[TASK] As vacancy near the Al2O3/GaAs(001) interface with As termination, 0.7 Å from interface 1 toward the GaAs bulk, top As-terminated (001) GaAs/Al2O3 boundary, bonds to 2 Al + 2 Ga (remark: one site in one model; shallow levels aren't counted; includes a wider rearrangement of the stack; the defect moves or rebonds away from this site; the carrier is trapped on other atoms nearby): stable charge with the Fermi level at the VBM of GaAs = 0.00 e, stable charge with the Fermi level at the CBM of GaAs = -2 e